Simulation summary

HSE06-D3(BJ)//r2SCAN+rVV10 with a ωB97M-V cluster correction gives the etch step (*N)2(*NH)Si(SH) + HF(g) + H2O(g) → (*N)2(*NH)SiF + H2O(g) + H2S(g) (HF replacing SH, with H2O as the proton's relay) on β-Si3N4(0001) surface with 6.0 NH2 groups and 6.0 NH groups per nm² (1.50 nm² cell) (remark: not checked against measurements; a lower adsorbed state, with the proton already passed, may exist) a pre-reaction coadsorption energy of the two molecules (negative values indicate binding) of -1.01 eV. r2SCAN+rVV10 predicts that the etch step (*O)2SiF2 + HF(g) + MeOH(g) → (*O)SiF3 + *OH + CH3OH(g) (HF breaking the Si-O back bond, with MeOH as the proton's relay; once the site has reacted with 1 HF) on a-SiO2 with 4.1 surface OH sites per nm² (at the Si that starts bonded to F at 1.57, F at 1.58, O at 1.60 and O at 1.61 Å, whose 1.61 Å bond breaks, 1.45 nm² cell) (remark: not checked against measurements; one patch of a glass that a learned potential made; one site of one small amorphous model; the surface is metastable, as it has a lower form) has a pre-reaction coadsorption energy of the two molecules (negative values indicate binding) of -1.63 eV, an E(separated products) − E(separated reactants) of -0.66 eV, an energy of the adsorbed products relative to the separated reactants of -1.31 eV and a desorption energy of the gas-phase product of 0.65 eV. r2SCAN+rVV10 gives the etch step (*Si)2(*SiH)SiF + HF(g) + H2O(g) → (*Si)(*SiH)SiF2 + *SiH + H2O(g) (HF breaking the Si-Si back bond, with H2O as the proton's relay; biaxially strained by -2%) on Si(100)-(2×1), with one H on each dimer atom (1.14 nm² cell) (remark: not checked against measurements) a pre-reaction coadsorption energy of the two molecules (negative values indicate binding) of -0.90 eV, an E(separated products) − E(separated reactants) of -0.79 eV, an energy of the adsorbed products relative to the separated reactants of -1.11 eV and a desorption energy of the gas-phase product of 0.31 eV.